Relaxed structures from a DFT study of Cu substituting for Al at the coincidence interface of NiAl(110) with Si-terminated 3C-SiC(111)

They can include metastable forms and reference structures, such as a clean host or a free molecule. Learned potentials proposed many of the starting structures, and made any amorphous part.

A periodic cell (Al59C56CuNi60Si56), relaxed in r2SCAN with the first 48 atoms held:
232
Lattice="0 8.0993 0 -14.3177 0 0 -0.8607 0.5559 22.5271" pbc="T T T"
Ni -14.124 4.299 0.047
Ni -2.781 4.528 0.047
Al -9.763 6.338 0.011
Al -7.002 6.496 0.005
Ni -11.021 0.296 0.065
Ni -5.818 0.423 0.099
Ni -11.247 4.211 0.06
Ni -5.642 4.622 0.052
Ni -8.423 0.362 0.175
Si -0.983 2.911 19.941
Si -4.018 3.498 19.939
Si -2.995 0.574 19.981
Si -6.059 1.154 20.046
Si -12.248 2.318 19.992
Si -7.07 4.089 19.998
Si -10.185 4.643 19.998
Si -13.252 5.197 19.985
Si -1.98 5.768 19.963
Si -5.034 6.35 19.972
Si -8.126 6.944 19.963
Si -11.228 7.547 19.997
Si -14.271 8.115 19.969
Si -9.154 1.729 20.083
C -5.705 2.917 20.533
C -12.92 6.954 20.512
C -13.958 1.771 20.632
C -2.678 2.324 20.575
C -11.867 4.051 20.627
C -14.94 4.632 20.563
C -3.672 5.217 20.558
C -6.752 5.821 20.614
C -9.829 6.373 20.64
C -1.64 7.537 20.566
C -7.776 0.564 20.729
C -10.888 1.192 20.685
C -8.787 3.513 20.653
C -4.682 8.102 20.661
Ni -14.864 0.825 22.399
Ni -3.714 1.017 22.411
Al -13.605 2.851 22.443
Al -10.721 2.905 22.385
Al -2.242 3.004 22.447
Ni -9.293 4.966 22.406
Al -13.447 6.874 22.447
Al -7.948 3.015 22.503
Al -5.167 3.062 22.468
Al -2.092 6.977 22.46
Al -5.022 7.127 22.519
Al -1.282 0.374 1.845
Al -12.695 0.327 1.912
Al -4.183 0.419 1.946
Ni -14.185 2.368 1.93
Ni -5.647 2.45 1.943
Ni -2.781 2.423 1.889
Ni -14.108 6.418 1.868
Ni -11.243 6.393 1.935
Ni -2.699 6.466 1.937
Ni -11.274 2.325 1.976
Ni -8.468 2.381 1.979
Al -12.705 4.374 1.982
Al -9.842 4.383 1.992
Al -7.047 4.439 1.996
Al -1.287 4.42 1.962
Al -4.18 4.459 1.994
Ni -8.423 6.452 2.032
Ni -5.601 6.501 2.026
Al -9.847 0.345 2.096
Al -7.038 0.397 2.112
Ni -14.174 0.389 3.895
Ni -2.709 0.353 3.906
Ni -11.323 0.386 4.022
Ni -5.57 0.351 4.031
Al -12.746 2.385 3.983
Al -9.866 2.395 4.047
Al -4.16 2.397 4.002
Al -1.319 2.387 3.959
Ni -14.166 4.404 3.978
Ni -11.303 4.397 4.002
Ni -8.448 4.418 4.016
Ni -5.592 4.439 3.998
Ni -2.718 4.436 3.99
Al -12.732 6.441 3.985
Al -4.137 6.454 3.997
Al -1.252 6.454 3.95
Ni -8.448 0.366 4.114
Al -7.009 2.404 4.054
Al -9.889 6.431 4.053
Al -7.023 6.442 4.064
Al -1.285 0.371 5.95
Al -12.782 0.373 6
Al -4.121 0.37 5.995
Ni -14.201 2.411 5.995
Ni -11.329 2.398 6.042
Al -12.744 4.431 6.021
Al -4.161 4.407 6.003
Al -1.286 4.418 5.98
Ni -14.178 6.43 6.033
Ni -5.57 6.437 6.042
Ni -2.694 6.427 6.003
Al -9.899 0.377 6.066
Al -6.982 0.372 6.071
Ni -8.43 2.382 6.105
Ni -5.562 2.38 6.107
Ni -2.729 2.41 6.067
Al -9.885 4.426 6.055
Al -7.013 4.409 6.056
Ni -11.338 6.464 6.082
Ni -8.452 6.464 6.094
Ni -5.523 0.332 8.044
Ni -2.693 0.288 7.976
Ni -14.224 0.425 8.012
Ni -11.359 0.424 8.028
Ni -8.408 0.383 8.043
Al -12.805 2.42 8.028
Ni -14.229 4.405 8.011
Ni -5.536 4.407 8.041
Ni -2.719 4.442 7.974
Al -4.113 6.422 8.034
Al -9.897 2.408 8.096
Al -1.351 2.387 8.076
Ni -11.345 4.429 8.088
Ni -8.462 4.421 8.069
Al -6.988 6.396 8.106
Al -1.247 6.443 8.073
Al -12.779 6.471 8.107
Al -9.904 6.465 8.108
Al -6.974 2.416 8.184
Al -4.117 2.36 8.163
Al -4.104 0.309 10.05
Al -12.785 0.411 10.015
Al -9.886 0.382 10.048
Al -1.314 0.362 10.031
Ni -11.485 2.414 10.041
Al -4.165 4.375 10.032
Al -1.345 4.392 10.025
Al -12.793 4.464 10.024
Ni -5.459 6.411 10.045
Al -6.98 0.326 10.066
Ni -8.532 2.318 10.14
Ni -14.304 2.46 10.068
Al -9.861 4.45 10.06
Cu -7.019 4.351 10.093
Ni -2.638 6.346 10.071
Ni -8.4 6.516 10.08
Ni -11.326 6.588 10.167
Ni -5.552 2.279 10.318
Ni -14.141 6.517 10.308
Ni -2.75 2.302 10.84
Si -12.19 2.29 12.32
Si -2.057 5.785 12.343
Si -5.115 6.337 12.334
Si -6.077 1.153 12.437
Si -9.131 1.731 12.384
Si -0.931 2.856 12.371
Si -7.142 4.011 12.405
Si -13.29 5.232 12.429
Si -8.158 6.886 12.374
Si -11.197 7.437 12.413
Si -14.26 7.997 12.419
Si -3.019 0.539 12.482
Si -4.093 3.43 12.485
Si -10.198 4.621 12.488
C -7.786 0.547 13.041
C -10.844 1.119 13.017
C -13.903 1.683 13.001
C -2.669 2.3 13.047
C -11.916 4.033 13.048
C -0.673 4.614 13.021
C -3.739 5.192 13.033
C -4.728 8.069 13.049
C -5.776 2.877 13.109
C -8.827 3.451 13.097
C -6.785 5.757 13.053
C -9.832 6.345 13.12
C -12.89 6.921 13.124
C -1.66 7.491 13.068
Si -7.794 0.558 14.946
Si -10.856 1.137 14.931
Si -13.922 1.71 14.919
Si -11.897 4.032 14.949
Si -0.652 4.612 14.925
Si -3.721 5.193 14.934
Si -6.779 5.766 14.944
Si -4.731 8.075 14.947
Si -2.681 2.301 14.955
Si -5.766 2.876 14.992
Si -8.821 3.452 14.98
Si -9.834 6.351 14.984
Si -12.898 6.923 14.986
Si -1.659 7.497 14.955
C -1.314 1.148 15.548
C -13.6 3.456 15.549
C -2.347 4.045 15.547
C -12.556 0.574 15.574
C -4.385 1.72 15.57
C -7.459 2.294 15.61
C -10.526 2.877 15.586
C -5.412 4.624 15.578
C -8.47 5.197 15.597
C -11.535 5.769 15.597
C -14.609 6.349 15.57
C -3.363 6.93 15.563
C -6.428 7.51 15.571
C -9.491 8.1 15.59
Si -1.32 1.155 17.445
Si -13.594 3.469 17.447
Si -2.34 4.054 17.439
Si -12.566 0.579 17.465
Si -4.386 1.727 17.471
Si -7.451 2.303 17.509
Si -10.52 2.884 17.491
Si -5.405 4.629 17.465
Si -8.468 5.198 17.479
Si -11.54 5.774 17.482
Si -14.606 6.357 17.462
Si -3.357 6.939 17.457
Si -6.423 7.521 17.466
Si -9.495 8.108 17.482
C -3.018 0.582 18.08
C -6.086 1.146 18.124
C -12.23 2.318 18.101
C -0.978 2.897 18.054
C -4.031 3.477 18.051
C -7.103 4.057 18.101
C -10.166 4.627 18.108
C -13.238 5.198 18.077
C -1.989 5.792 18.063
C -5.058 6.377 18.082
C -8.127 6.953 18.091
C -11.189 7.53 18.103
C -14.271 8.116 18.07
C -9.154 1.736 18.16

A periodic cell (Al59C56CuNi60Si56), relaxed in r2SCAN with the first 48 atoms held:
232
Lattice="0 8.0993 0 -14.3177 0 0 -0.8607 0.5559 22.5271" pbc="T T T"
Ni -14.124 4.299 0.047
Ni -2.781 4.528 0.047
Al -9.763 6.338 0.011
Al -7.002 6.496 0.005
Ni -11.021 0.296 0.065
Ni -5.818 0.423 0.099
Ni -11.247 4.211 0.06
Ni -5.642 4.622 0.052
Ni -8.423 0.362 0.175
Si -0.983 2.911 19.941
Si -4.018 3.498 19.939
Si -2.995 0.574 19.981
Si -6.059 1.154 20.046
Si -12.248 2.318 19.992
Si -7.07 4.089 19.998
Si -10.185 4.643 19.998
Si -13.252 5.197 19.985
Si -1.98 5.768 19.963
Si -5.034 6.35 19.972
Si -8.126 6.944 19.963
Si -11.228 7.547 19.997
Si -14.271 8.115 19.969
Si -9.154 1.729 20.083
C -5.705 2.917 20.533
C -12.92 6.954 20.512
C -13.958 1.771 20.632
C -2.678 2.324 20.575
C -11.867 4.051 20.627
C -14.94 4.632 20.563
C -3.672 5.217 20.558
C -6.752 5.821 20.614
C -9.829 6.373 20.64
C -1.64 7.537 20.566
C -7.776 0.564 20.729
C -10.888 1.192 20.685
C -8.787 3.513 20.653
C -4.682 8.102 20.661
Ni -14.864 0.825 22.399
Ni -3.714 1.017 22.411
Al -13.605 2.851 22.443
Al -10.721 2.905 22.385
Al -2.242 3.004 22.447
Ni -9.293 4.966 22.406
Al -13.447 6.874 22.447
Al -7.948 3.015 22.503
Al -5.167 3.062 22.468
Al -2.092 6.977 22.46
Al -5.022 7.127 22.519
Al -1.281 0.37 1.845
Al -12.693 0.324 1.911
Al -4.18 0.415 1.948
Ni -14.184 2.363 1.929
Ni -5.644 2.444 1.943
Ni -2.78 2.42 1.889
Ni -14.107 6.415 1.867
Ni -11.241 6.389 1.935
Ni -2.698 6.462 1.939
Ni -11.269 2.323 1.973
Ni -8.464 2.378 1.976
Al -12.704 4.369 1.98
Al -9.836 4.38 1.989
Al -7.042 4.435 1.998
Al -1.285 4.415 1.962
Al -4.179 4.455 1.996
Ni -8.419 6.45 2.036
Ni -5.598 6.498 2.029
Al -9.843 0.34 2.095
Al -7.035 0.393 2.113
Ni -2.705 0.341 3.91
Ni -14.169 0.377 3.892
Al -1.247 6.442 3.949
Ni -5.565 0.343 4.032
Ni -11.319 0.375 4.019
Al -12.741 2.372 3.979
Al -9.861 2.383 4.042
Al -4.154 2.388 4.005
Al -1.313 2.376 3.958
Ni -14.161 4.393 3.975
Ni -11.297 4.386 3.992
Ni -8.44 4.412 4.016
Ni -5.588 4.431 4.006
Ni -2.713 4.426 3.993
Al -12.726 6.431 3.981
Al -4.133 6.443 4.001
Ni -8.441 0.357 4.114
Al -7.004 2.395 4.055
Al -9.885 6.422 4.051
Al -7.018 6.431 4.069
Al -1.272 0.354 5.948
Al -12.768 0.354 6
Al -4.11 0.352 5.999
Ni -14.189 2.39 5.995
Ni -11.321 2.377 6.033
Al -12.741 4.41 6.003
Al -9.875 4.403 6.049
Al -4.154 4.387 6.013
Al -1.269 4.4 5.98
Ni -14.164 6.415 6.028
Ni -5.562 6.418 6.05
Ni -2.681 6.407 6.003
Al -9.899 0.354 6.064
Al -6.981 0.353 6.073
Ni -8.438 2.355 6.095
Ni -5.553 2.357 6.103
Ni -2.711 2.394 6.07
Al -7.012 4.387 6.067
Ni -11.327 6.438 6.081
Ni -8.458 6.437 6.097
Ni -2.669 0.266 7.974
Ni -14.204 0.406 8.01
Ni -11.33 0.398 8.036
Ni -8.444 0.35 8.037
Al -12.786 2.394 8.03
Ni -14.19 4.391 8.017
Ni -11.366 4.404 8.013
Ni -2.684 4.427 7.97
Al -4.095 6.395 8.031
Ni -5.505 0.304 8.051
Al -9.901 2.424 8.119
Al -6.985 2.36 8.148
Al -1.327 2.372 8.084
Ni -8.453 4.394 8.093
Ni -5.548 4.377 8.085
Al -9.908 6.405 8.14
Al -6.994 6.413 8.082
Al -1.221 6.425 8.067
Al -12.76 6.46 8.109
Al -4.098 2.343 8.151
Al -4.071 0.293 10.041
Al -12.768 0.397 10.02
Al -1.286 0.351 10.033
Al -4.098 4.367 10.026
Al -1.299 4.381 10.029
Al -12.709 4.463 10.032
Ni -5.454 6.398 10.027
Al -6.988 0.324 10.061
Al -9.881 0.387 10.055
Ni -8.539 2.338 10.14
Ni -14.261 2.449 10.075
Ni -11.482 2.402 10.062
Al -7.043 4.428 10.055
Cu -9.968 4.469 10.085
Ni -2.602 6.335 10.061
Ni -8.405 6.507 10.099
Ni -11.314 6.59 10.205
Ni -5.526 2.258 10.255
Ni -14.115 6.482 10.307
Ni -2.734 2.295 10.843
Si -12.201 2.294 12.32
Si -2.063 5.79 12.34
Si -5.127 6.339 12.332
Si -6.084 1.164 12.428
Si -9.142 1.735 12.384
Si -0.934 2.861 12.376
Si -10.201 4.634 12.396
Si -13.301 5.245 12.422
Si -8.163 6.894 12.387
Si -11.204 7.444 12.419
Si -14.266 8.006 12.423
Si -3.025 0.543 12.482
Si -4.097 3.435 12.484
Si -7.15 4.024 12.486
C -7.792 0.556 13.042
C -10.852 1.125 13.02
C -13.91 1.689 13.007
C -2.675 2.304 13.047
C -11.915 4.045 13.024
C -0.679 4.62 13.02
C -3.745 5.198 13.031
C -4.737 8.075 13.044
C -5.776 2.879 13.119
C -8.85 3.462 13.088
C -6.791 5.775 13.083
C -9.839 6.343 13.109
C -12.897 6.928 13.126
C -1.666 7.495 13.068
Si -7.799 0.564 14.947
Si -10.861 1.141 14.932
Si -13.926 1.715 14.922
Si -11.898 4.039 14.934
Si -0.656 4.617 14.924
Si -3.726 5.198 14.933
Si -4.736 8.08 14.945
Si -2.685 2.305 14.956
Si -5.768 2.879 14.998
Si -8.836 3.46 14.976
Si -6.783 5.777 14.96
Si -9.84 6.35 14.977
Si -12.903 6.927 14.987
Si -1.663 7.501 14.955
C -1.318 1.152 15.549
C -13.601 3.461 15.543
C -2.351 4.049 15.546
C -12.561 0.578 15.575
C -4.387 1.723 15.573
C -7.468 2.302 15.606
C -10.535 2.882 15.585
C -5.415 4.629 15.583
C -8.477 5.201 15.599
C -11.54 5.772 15.594
C -14.614 6.352 15.57
C -3.367 6.935 15.562
C -6.432 7.52 15.579
C -9.497 8.102 15.586
Si -1.322 1.157 17.445
Si -13.595 3.472 17.444
Si -2.342 4.056 17.438
Si -12.569 0.581 17.466
Si -4.388 1.729 17.472
Si -7.456 2.308 17.508
Si -10.525 2.887 17.491
Si -5.406 4.631 17.467
Si -8.472 5.2 17.48
Si -11.542 5.776 17.48
Si -14.609 6.359 17.463
Si -3.359 6.941 17.457
Si -6.425 7.526 17.47
Si -9.499 8.109 17.48
C -3.02 0.584 18.081
C -6.089 1.151 18.124
C -12.233 2.32 18.101
C -0.979 2.899 18.052
C -4.033 3.479 18.052
C -7.106 4.06 18.102
C -10.169 4.629 18.108
C -13.24 5.2 18.077
C -1.991 5.794 18.062
C -5.06 6.38 18.083
C -8.13 6.955 18.091
C -11.191 7.531 18.102
C -14.273 8.118 18.07
C -9.158 1.738 18.158

A periodic cell (Al59C56CuNi60Si56), relaxed in r2SCAN with the first 48 atoms held:
232
Lattice="0 8.0993 0 -14.3177 0 0 -0.8607 0.5559 22.5271" pbc="T T T"
Ni -14.124 4.299 0.047
Ni -2.781 4.528 0.047
Al -9.763 6.338 0.011
Al -7.002 6.496 0.005
Ni -11.021 0.296 0.065
Ni -5.818 0.423 0.099
Ni -11.247 4.211 0.06
Ni -5.642 4.622 0.052
Ni -8.423 0.362 0.175
Si -0.983 2.911 19.941
Si -4.018 3.498 19.939
Si -2.995 0.574 19.981
Si -6.059 1.154 20.046
Si -12.248 2.318 19.992
Si -7.07 4.089 19.998
Si -10.185 4.643 19.998
Si -13.252 5.197 19.985
Si -1.98 5.768 19.963
Si -5.034 6.35 19.972
Si -8.126 6.944 19.963
Si -11.228 7.547 19.997
Si -14.271 8.115 19.969
Si -9.154 1.729 20.083
C -5.705 2.917 20.533
C -12.92 6.954 20.512
C -13.958 1.771 20.632
C -2.678 2.324 20.575
C -11.867 4.051 20.627
C -14.94 4.632 20.563
C -3.672 5.217 20.558
C -6.752 5.821 20.614
C -9.829 6.373 20.64
C -1.64 7.537 20.566
C -7.776 0.564 20.729
C -10.888 1.192 20.685
C -8.787 3.513 20.653
C -4.682 8.102 20.661
Ni -14.864 0.825 22.399
Ni -3.714 1.017 22.411
Al -13.605 2.851 22.443
Al -10.721 2.905 22.385
Al -2.242 3.004 22.447
Ni -9.293 4.966 22.406
Al -13.447 6.874 22.447
Al -7.948 3.015 22.503
Al -5.167 3.062 22.468
Al -2.092 6.977 22.46
Al -5.022 7.127 22.519
Al -1.285 0.371 1.845
Al -12.697 0.324 1.911
Al -4.183 0.416 1.948
Ni -14.187 2.364 1.93
Ni -5.647 2.447 1.944
Ni -2.783 2.423 1.891
Ni -14.11 6.416 1.868
Ni -11.244 6.39 1.935
Ni -2.7 6.464 1.935
Ni -11.274 2.323 1.976
Ni -8.468 2.377 1.979
Al -12.706 4.37 1.983
Al -9.841 4.38 1.994
Al -7.048 4.436 1.997
Al -1.287 4.416 1.96
Al -4.183 4.456 1.992
Ni -8.423 6.45 2.034
Ni -5.602 6.498 2.024
Al -9.847 0.341 2.095
Al -7.037 0.394 2.113
Ni -2.712 0.34 3.913
Ni -14.178 0.379 3.892
Al -1.256 6.443 3.949
Ni -5.572 0.342 4.035
Ni -11.327 0.375 4.017
Al -12.749 2.374 3.982
Al -9.868 2.386 4.047
Al -4.162 2.387 4.006
Al -1.325 2.375 3.961
Ni -14.17 4.393 3.978
Ni -11.307 4.386 4.002
Ni -8.447 4.41 4.022
Ni -5.594 4.431 3.997
Ni -2.719 4.425 3.982
Al -12.735 6.431 3.985
Al -4.14 6.443 3.994
Ni -8.448 0.359 4.112
Al -7.006 2.395 4.06
Al -9.892 6.42 4.052
Al -7.023 6.431 4.067
Al -12.787 0.355 5.997
Al -4.116 0.351 5.996
Al -1.29 0.355 5.952
Ni -14.206 2.391 5.991
Ni -11.339 2.384 6.04
Al -12.754 4.414 6.021
Al -4.163 4.391 5.998
Al -1.288 4.399 5.974
Ni -14.185 6.415 6.032
Ni -5.56 6.422 6.046
Ni -2.697 6.41 5.996
Al -9.911 0.359 6.06
Al -6.983 0.358 6.07
Ni -8.439 2.359 6.101
Ni -5.545 2.359 6.127
Ni -2.739 2.39 6.088
Al -9.887 4.408 6.062
Al -7.016 4.39 6.059
Ni -11.344 6.443 6.082
Ni -8.464 6.448 6.09
Ni -2.697 4.426 7.933
Ni -5.489 0.313 8.033
Ni -2.706 0.279 7.983
Ni -14.229 0.398 8.011
Ni -11.37 0.406 8.032
Ni -8.437 0.355 8.036
Al -12.821 2.399 8.026
Ni -14.245 4.39 8.022
Ni -5.561 4.398 8.035
Al -9.911 2.392 8.09
Al -6.973 2.36 8.149
Al -1.348 2.362 8.077
Ni -11.37 4.407 8.083
Ni -8.443 4.391 8.118
Al -9.916 6.437 8.108
Al -6.989 6.418 8.069
Al -4.101 6.368 8.062
Al -1.257 6.426 8.076
Al -12.788 6.451 8.107
Al -4.108 2.389 8.239
Al -1.313 0.327 10.037
Al -12.802 0.386 10.02
Al -9.901 0.365 10.049
Ni -11.504 2.394 10.037
Al -1.436 4.337 10.019
Al -12.818 4.439 10.026
Ni -5.462 6.405 10.024
Al -6.98 0.292 10.052
Al -4.105 0.285 10.062
Ni -8.534 2.293 10.106
Ni -14.312 2.442 10.075
Cu -4.115 4.228 10.072
Al -9.913 4.428 10.059
Al -6.956 4.415 10.052
Ni -2.637 6.342 10.078
Ni -8.399 6.496 10.064
Ni -11.34 6.572 10.169
Ni -5.591 2.221 10.322
Ni -14.161 6.477 10.301
Ni -2.698 2.219 10.843
Si -12.191 2.291 12.322
Si -2.051 5.789 12.339
Si -5.107 6.341 12.321
Si -6.074 1.161 12.441
Si -9.128 1.731 12.379
Si -0.928 2.855 12.375
Si -4.092 3.461 12.405
Si -13.288 5.232 12.429
Si -8.156 6.883 12.376
Si -11.196 7.437 12.414
Si -14.257 8.003 12.426
Si -3.016 0.543 12.492
Si -7.139 4.019 12.49
Si -10.196 4.622 12.491
C -7.782 0.548 13.038
C -10.841 1.121 13.015
C -13.9 1.686 13.007
C -2.676 2.315 13.029
C -0.669 4.615 13.019
C -3.733 5.202 13.023
C -4.728 8.074 13.049
C -5.758 2.883 13.107
C -8.832 3.449 13.109
C -11.914 4.034 13.051
C -6.779 5.773 13.074
C -9.831 6.346 13.121
C -12.888 6.922 13.123
C -1.655 7.495 13.07
Si -7.791 0.561 14.946
Si -10.854 1.139 14.931
Si -13.921 1.713 14.922
Si -2.683 2.308 14.941
Si -0.651 4.614 14.924
Si -3.718 5.197 14.924
Si -4.729 8.078 14.947
Si -5.754 2.879 14.989
Si -8.823 3.452 14.989
Si -11.896 4.033 14.951
Si -6.774 5.776 14.955
Si -9.832 6.353 14.985
Si -12.897 6.924 14.986
Si -1.657 7.5 14.956
C -1.315 1.153 15.544
C -2.346 4.048 15.543
C -12.554 0.575 15.574
C -4.38 1.723 15.57
C -7.454 2.298 15.607
C -10.527 2.877 15.591
C -13.599 3.458 15.55
C -5.407 4.628 15.579
C -8.468 5.2 15.6
C -11.534 5.771 15.598
C -14.607 6.35 15.57
C -3.361 6.933 15.562
C -6.426 7.517 15.578
C -9.489 8.103 15.59
Si -1.321 1.157 17.442
Si -13.594 3.471 17.448
Si -2.34 4.055 17.435
Si -12.565 0.58 17.465
Si -4.383 1.729 17.47
Si -7.448 2.305 17.508
Si -10.52 2.885 17.494
Si -5.402 4.631 17.464
Si -8.467 5.199 17.48
Si -11.539 5.775 17.483
Si -14.606 6.358 17.462
Si -3.356 6.94 17.455
Si -6.421 7.525 17.469
Si -9.494 8.11 17.483
C -3.017 0.583 18.08
C -6.084 1.149 18.125
C -12.23 2.319 18.102
C -0.978 2.899 18.053
C -4.03 3.479 18.051
C -7.101 4.059 18.102
C -10.166 4.628 18.109
C -13.237 5.2 18.078
C -1.988 5.793 18.062
C -5.056 6.378 18.082
C -8.126 6.955 18.092
C -11.188 7.531 18.103
C -14.271 8.118 18.069
C -9.152 1.738 18.16

A periodic cell (Al59C56CuNi60Si56), relaxed in r2SCAN with the first 48 atoms held:
232
Lattice="0 8.0993 0 -14.3177 0 0 -0.8607 0.5559 22.5271" pbc="T T T"
Ni -14.124 4.299 0.047
Ni -2.781 4.528 0.047
Al -9.763 6.338 0.011
Al -7.002 6.496 0.005
Ni -11.021 0.296 0.065
Ni -5.818 0.423 0.099
Ni -11.247 4.211 0.06
Ni -5.642 4.622 0.052
Ni -8.423 0.362 0.175
Si -0.983 2.911 19.941
Si -4.018 3.498 19.939
Si -2.995 0.574 19.981
Si -6.059 1.154 20.046
Si -12.248 2.318 19.992
Si -7.07 4.089 19.998
Si -10.185 4.643 19.998
Si -13.252 5.197 19.985
Si -1.98 5.768 19.963
Si -5.034 6.35 19.972
Si -8.126 6.944 19.963
Si -11.228 7.547 19.997
Si -14.271 8.115 19.969
Si -9.154 1.729 20.083
C -5.705 2.917 20.533
C -12.92 6.954 20.512
C -13.958 1.771 20.632
C -2.678 2.324 20.575
C -11.867 4.051 20.627
C -14.94 4.632 20.563
C -3.672 5.217 20.558
C -6.752 5.821 20.614
C -9.829 6.373 20.64
C -1.64 7.537 20.566
C -7.776 0.564 20.729
C -10.888 1.192 20.685
C -8.787 3.513 20.653
C -4.682 8.102 20.661
Ni -14.864 0.825 22.399
Ni -3.714 1.017 22.411
Al -13.605 2.851 22.443
Al -10.721 2.905 22.385
Al -2.242 3.004 22.447
Ni -9.293 4.966 22.406
Al -13.447 6.874 22.447
Al -7.948 3.015 22.503
Al -5.167 3.062 22.468
Al -2.092 6.977 22.46
Al -5.022 7.127 22.519
Al -1.28 0.369 1.843
Al -12.691 0.321 1.909
Al -4.177 0.414 1.947
Ni -14.182 2.361 1.93
Ni -5.641 2.442 1.945
Ni -2.778 2.42 1.892
Ni -14.105 6.413 1.866
Ni -11.24 6.386 1.935
Ni -2.697 6.461 1.936
Ni -11.27 2.32 1.976
Ni -8.462 2.375 1.979
Al -12.703 4.366 1.982
Al -9.835 4.376 1.992
Al -7.04 4.432 1.999
Al -1.283 4.413 1.961
Al -4.176 4.452 1.996
Ni -8.416 6.446 2.033
Ni -5.594 6.495 2.028
Al -9.842 0.337 2.095
Al -7.032 0.39 2.114
Ni -2.701 0.335 3.907
Ni -14.168 0.37 3.886
Al -1.246 6.436 3.946
Ni -5.557 0.338 4.033
Ni -11.318 0.369 4.016
Al -12.746 2.369 3.986
Al -9.86 2.379 4.046
Al -4.144 2.381 4.011
Al -1.308 2.37 3.962
Ni -14.161 4.393 3.98
Ni -11.298 4.379 3.996
Ni -8.438 4.403 4.019
Ni -5.579 4.423 4.005
Ni -2.706 4.417 3.991
Al -12.726 6.424 3.983
Al -9.881 6.414 4.05
Al -4.125 6.436 4
Ni -8.437 0.351 4.115
Al -6.998 2.389 4.056
Al -7.011 6.424 4.068
Al -1.269 0.345 5.939
Al -12.77 0.347 5.988
Al -4.096 0.344 5.997
Ni -14.202 2.384 6.014
Ni -11.329 2.372 6.039
Al -12.739 4.403 6.016
Al -4.139 4.377 6.013
Al -1.269 4.39 5.984
Ni -14.175 6.404 6.032
Ni -5.546 6.411 6.047
Ni -2.668 6.396 6
Al -9.901 0.349 6.063
Al -6.965 0.346 6.074
Ni -8.426 2.345 6.098
Ni -5.54 2.349 6.103
Ni -2.688 2.38 6.095
Al -9.873 4.398 6.053
Al -7.001 4.381 6.062
Ni -11.328 6.431 6.075
Ni -8.447 6.439 6.092
Ni -8.422 0.347 8.039
Ni -2.662 0.277 7.954
Ni -14.185 0.364 7.958
Ni -11.37 0.39 8.041
Al -12.807 2.387 8.031
Ni -14.221 4.38 8.011
Ni -2.665 4.404 7.97
Al -4.069 6.386 8.03
Ni -5.469 0.297 8.053
Al -9.901 2.378 8.084
Al -6.964 2.353 8.143
Ni -11.344 4.394 8.067
Ni -8.443 4.384 8.107
Ni -5.529 4.373 8.075
Al -12.766 6.43 8.098
Al -9.901 6.431 8.105
Al -6.971 6.405 8.072
Al -1.227 6.442 8.121
Al -4.087 2.342 8.157
Al -1.322 2.315 8.185
Al -3.983 0.293 10.027
Al -12.842 0.366 10.013
Al -9.891 0.357 10.049
Ni -11.484 2.376 10.033
Al -12.765 4.429 10.024
Al -4.092 4.367 10.025
Al -1.308 4.358 10.046
Ni -5.431 6.4 10.021
Al -6.951 0.308 10.055
Cu -1.251 0.355 10.075
Ni -8.535 2.289 10.1
Al -9.9 4.425 10.056
Al -6.993 4.416 10.058
Ni -2.614 6.303 10.09
Ni -8.386 6.51 10.061
Ni -5.517 2.245 10.245
Ni -14.212 2.46 10.159
Ni -11.332 6.571 10.163
Ni -14.113 6.407 10.293
Ni -2.794 2.348 10.839
Si -12.216 2.301 12.317
Si -2.063 5.785 12.347
Si -5.127 6.341 12.333
Si -6.085 1.161 12.427
Si -9.142 1.738 12.376
Si -0.942 2.866 12.378
Si -13.31 5.249 12.428
Si -8.171 6.891 12.376
Si -11.215 7.445 12.409
Si -14.293 8.026 12.374
Si -3.023 0.535 12.455
Si -4.102 3.432 12.493
Si -7.153 4.028 12.494
Si -10.212 4.63 12.488
C -7.796 0.555 13.037
C -10.858 1.13 13.007
C -13.919 1.693 13.007
C -2.677 2.297 13.037
C -11.933 4.045 13.042
C -0.683 4.621 13.03
C -3.749 5.194 13.033
C -4.737 8.076 13.042
C -5.782 2.877 13.12
C -8.847 3.455 13.11
C -6.795 5.778 13.082
C -9.848 6.354 13.118
C -12.915 6.943 13.107
C -1.67 7.494 13.06
Si -7.802 0.565 14.945
Si -10.867 1.144 14.926
Si -13.932 1.716 14.92
Si -11.91 4.04 14.946
Si -0.66 4.617 14.929
Si -3.73 5.197 14.934
Si -1.666 7.501 14.948
Si -4.738 8.08 14.941
Si -2.689 2.302 14.95
Si -5.772 2.878 15
Si -8.836 3.457 14.989
Si -6.786 5.78 14.96
Si -9.846 6.358 14.982
Si -12.912 6.934 14.974
C -1.322 1.151 15.547
C -2.355 4.047 15.546
C -12.565 0.58 15.572
C -4.39 1.723 15.572
C -7.469 2.3 15.612
C -10.54 2.883 15.588
C -13.608 3.461 15.551
C -5.42 4.629 15.583
C -8.481 5.204 15.601
C -11.548 5.778 15.591
C -14.617 6.354 15.569
C -3.369 6.935 15.56
C -6.435 7.521 15.578
C -9.5 8.108 15.587
Si -1.325 1.157 17.444
Si -13.599 3.472 17.447
Si -2.345 4.056 17.438
Si -12.571 0.582 17.463
Si -4.389 1.729 17.471
Si -7.457 2.307 17.511
Si -10.528 2.887 17.492
Si -5.409 4.632 17.467
Si -8.474 5.202 17.48
Si -11.547 5.779 17.478
Si -14.611 6.36 17.461
Si -3.361 6.942 17.454
Si -6.427 7.527 17.469
Si -9.501 8.112 17.481
C -3.021 0.583 18.081
C -6.089 1.151 18.126
C -12.236 2.32 18.102
C -0.982 2.899 18.054
C -4.035 3.479 18.052
C -7.108 4.06 18.102
C -10.173 4.631 18.108
C -13.243 5.201 18.078
C -1.993 5.794 18.062
C -5.061 6.38 18.082
C -8.132 6.957 18.092
C -11.193 7.533 18.102
C -14.275 8.118 18.07
C -9.159 1.74 18.16
